DFT results

Formula	Symmetry	System	Method	Remark	Result
monoclinic Ca₄Ti₄O₁₁	Pm, no. 6	neutral Li at an interstitial site, 38-site supercell	HISS	-	net spin moment of the cell 1 μB; largest spin moment on one atom 0.646 μB
hexagonal LiBa₂CuP₂	P-6m2, no. 187	Cd on the Li site, 1/4 substitution	TASK	doubtful	net spin moment of the cell 0.938 μB
cubic Ba₂ZrTiO₆	Fm-3m, no. 225	In on the Ti site, 1/4 substitution	r2SCAN+D3(BJ)-ATM	doubtful: the cell isn't fully relaxed	net spin moment of the cell 0.987 μB; largest spin moment on one atom 0.066 μB
orthorhombic Ga₂Al₅BAs₈	Fmm2, no. 42	neutral missing As atom (site 2 of 4), 32-site supercell	r2SCAN	doubtful	net spin moment of the cell 1 μB
orthorhombic GaAl₅Sb₆	Pmm2, no. 25	neutral antisite Ga on the Sb sublattice (site 1 of 4), 48-site supercell	r2SCAN+D3(BJ)	doubtful	net spin moment of the cell 0.250 μB; largest spin moment on one atom 0.042 μB
FeSi2	Cmce	Bi substituting for Si (site 1 of 2), 1 in 16	r2SCAN+rVV10	-	net spin moment of the cell 1 μB; largest spin moment on one atom 0.513 μB
rhombohedral Mn₃Sn₂S₂	R-3m, no. 166	neutral missing Mn atom, 28-site supercell	LDA	doubtful: the moment doesn't fit the electron count, so bands are partly filled on this k-mesh	net spin moment of the cell 21.12 μB; largest spin moment on one atom 2.274 μB
tetragonal K₃H₂F	I4/mmm, no. 139	neutral missing H atom, 30-site supercell	r2SCAN+rVV10	-	net spin moment of the cell 1 μB; largest spin moment on one atom 0.022 μB
Mg4STe3	Pmn21	Ga substituting for Mg (site 3 of 3), 1 in 16	r2SCAN	-	net spin moment of the cell 1 μB; largest spin moment on one atom 0.243 μB
cubic Zr₃SnO₈	P-43m, no. 215	Ga on the Sn site, 1/4 substitution	PBEsol	-	net spin moment of the cell 1 μB; largest spin moment on one atom 0.073 μB
cubic ordered Hf₀.₇₅Ti₀.₂₅O₂	P-43m, no. 215	P on the O site (3-fold site), 1/16 substitution	optB88-vdW	-	net spin moment of the cell 0.999 μB; largest spin moment on one atom 0.276 μB
calcium titanate-type magnesium aluminate	-	P on the O site (next to 2 Al and 2 Mg), 1/40 substitution	PBEsol+SOC	-	net spin moment of the cell 1.001 μB; largest spin moment on one atom 0.342 μB; largest orbital moment on one atom, in size 0.002 μB
trigonal LuH₃ (lutetium trihydride)	P-3c1, no. 165	neutral missing H atom (next to 6 H and 3 Lu), 24-site supercell	LDA	doubtful	net spin moment of the cell 0.119 μB; largest spin moment on one atom 0.019 μB
Ca2AsH	Cmcm	neutral As vacancy, 32-atom cell	optB88-vdW	doubtful	net spin moment of the cell 0.003 μB; largest spin moment on one atom 0.001 μB
monoclinic Ga₂AlB₅N₈	Pm, no. 6	neutral missing B atom (site 2 of 5), 32-site supercell	PBEsol	doubtful: the moment doesn't fit the electron count, so bands are partly filled on this k-mesh	net spin moment of the cell 1.138 μB; largest spin moment on one atom 0.315 μB
VPd3	Pm-3m	Y substituting for Pd, 1 in 24	PBEsol	doubtful	net spin moment of the cell 12.53 μB
trigonal NbMoCo₈Al₂	P3m1, no. 156	neutral antisite Mo on the Al sublattice (next to 3 Al, 12 Co and 1 Mo), 36-site supercell	PBEsol	doubtful	net spin moment of the cell 8.56 μB
orthorhombic Rb₂Cu₂TiTe₄	C222, no. 21	Sb on the Te site, 1/16 substitution	r2SCAN	-	net spin moment of the cell 1 μB; largest spin moment on one atom 0.210 μB
trigonal CsNO₂ (cesium nitrite)	P3₁21, no. 152	Ge on the N site, x_Ge = 5.56%	LDA	-	net spin moment of the cell 1 μB; largest spin moment on one atom 0.373 μB
hexagonal Na₃Ca₃AlSb₄	P6₃mc, no. 186	neutral missing Na atom, 44-site supercell	r2SCAN	doubtful	net spin moment of the cell 0.500 μB; largest spin moment on one atom 0.028 μB
cubic CaMnF₆	Fm-3m, no. 225	Ga on the Mn site, 1/4 substitution	r2SCAN	doubtful: the moment doesn't fit the electron count, so bands are partly filled on this k-mesh	net spin moment of the cell 9.293 μB; largest spin moment on one atom 2.676 μB
trigonal RbCdCrCl₆	P312, no. 149	Ti on the Cr site, 1/6 substitution	r2SCAN	-	net spin moment of the cell 16 μB; largest spin moment on one atom 2.829 μB
ferroelectric LiNbO3	R3c	Ga substituting for Nb, 1 in 8	PBEsol+U	-	net spin moment of the cell 1.999 μB; largest spin moment on one atom 0.461 μB
Al5As4Sb	Imm2	neutral As vacancy (site 1 of 2), 30-atom cell	PBEsol	doubtful: the moment doesn't fit the electron count, so bands are partly filled on this k-mesh	net spin moment of the cell 0.864 μB; largest spin moment on one atom 0.081 μB
tetragonal Y₂ScAlN₄	I-4, no. 82	neutral missing Al atom, 40-site supercell	OFR2	-	net spin moment of the cell 2.999 μB; largest spin moment on one atom 0.397 μB
tetragonal HgCoC₄N₄Se₄	I-4, no. 82	B on the C site, x_B = 12.5%	r2SCAN+rVV10	doubtful: the cell isn't fully relaxed	net spin moment of the cell 7 μB; largest spin moment on one atom 2.617 μB
kesterite copper zinc germanium sulfide	I-4, no. 82	Cd on the Ge site, 1/4 substitution	HSE06	doubtful	net spin moment of the cell 0.250 μB; largest spin moment on one atom 0.063 μB
pyrite-type SiN₂	-	Au on the Si site, 1/8 substitution	LAK	-	net spin moment of the cell 1 μB; largest spin moment on one atom 0.371 μB
tetragonal Ra₂ScCuO₄	P4/mmm, no. 123	Ti on the Sc site, 1/4 substitution	r2SCAN	-	net spin moment of the cell 0.997 μB; largest spin moment on one atom 0.132 μB
Ca4ZnSn2	R-3m	As substituting for Sn, 1 in 8	r2SCAN	doubtful: two programs disagree under PBEsol	net spin moment of the cell 1 μB
rhombohedral Ti₄CrCN₄	R3m, no. 160	Pb on the Ti site (site 2 of 4), 1/16 substitution	HSE06	-	net spin moment of the cell 9.811 μB; largest spin moment on one atom 2.542 μB
cubic Ba₂TiSnO₆	Fm-3m, no. 225	neutral Cu at an interstitial site, 30-site supercell	vdW-DF-cx	doubtful: the moment doesn't fit the electron count, so bands are partly filled on this k-mesh	net spin moment of the cell 0.755 μB; largest spin moment on one atom 0.217 μB